Calculated properties

With r2SCAN, we obtain for Si substituting for Se (site 1 of 2) in Sc2Se3 in Fddd (1 in 24) a net spin magnetization integrated over the cell of 2 μ_B and a maximum atom-resolved spin moment of 0.406 μ_B.

Calculations on a neutral Sc vacancy (site 1 of 2) in Y2Sc3GaN6 in C2/m (36-atom cell) with r2SCAN+D3(BJ) (remark: doubtful: the moment doesn't fit the electron count, so bands are partly filled on this k-mesh) yield a net spin magnetization integrated over the cell of 1.889 μ_B and a maximum atom-resolved spin moment of 0.171 μ_B.

Calculations on a N_S center in Cr2Ba3S6 in R-3c (1 of 24 replaced) with PBEsol (remark: not the ground state) yield a net spin magnetization integrated over the cell of 21 μ_B and a maximum atom-resolved spin moment of 2.966 μ_B.

Calculations on an Au_Cd center in HgCd2S2Te in I-4m2 (1 of 10 replaced) with PBE0 yield a net spin magnetization integrated over the cell of 1 μ_B and a maximum atom-resolved spin moment of 0.201 μ_B.

Calculations on a Mo_Si center in monoclinic Cu2SiS3 (1 of 6 replaced) with r2SCAN yield a net spin magnetization integrated over the cell of 2 μ_B.

Calculations on a V_Mo⁰ center (site 3 of 4) in Mo4SSe5Te2 in P3m1 (36-atom host supercell) with rev-vdW-DF2 yield a net spin magnetization integrated over the cell of 0.007 μ_B and a maximum atom-resolved spin moment of 0.001 μ_B.

Calculations on Pd substituting for Mg (site 1 of 2) in beta-MgMoO4 in C2/m (1 in 4) with PBEsol+U yield a net spin magnetization integrated over the cell of 2 μ_B and a maximum atom-resolved spin moment of 1.251 μ_B.

With TASK, we obtain for a Sb_Mg center in MgBaSiS4 in P21/m (1 of 4 replaced) a net spin magnetization integrated over the cell of 1 μ_B and a maximum atom-resolved spin moment of 0.401 μ_B.

Calculations on Cd substituting for Li in Li2O in Fm-3m (1 in 32) with PBEsol yield a net spin magnetization integrated over the cell of 1 μ_B and a maximum atom-resolved spin moment of 0.093 μ_B.

With PBEsol, we obtain for a P_O center (2-fold site) in Hf2BiNaO6 in R3 (1 of 18 replaced) a net spin magnetization integrated over the cell of 1 μ_B and a maximum atom-resolved spin moment of 0.501 μ_B.

With WC, we obtain for a Rh_Nb center in ilmenite lithium niobate (1 of 8 replaced) a net spin magnetization integrated over the cell of 2 μ_B and a maximum atom-resolved spin moment of 0.966 μ_B.

Calculations on a Pb_V center (site 1 of 2) in GaCrV2O6 in R3 (1 of 8 replaced) with r2SCAN yield a net spin magnetization integrated over the cell of 1 μ_B and a maximum atom-resolved spin moment of 2.462 μ_B.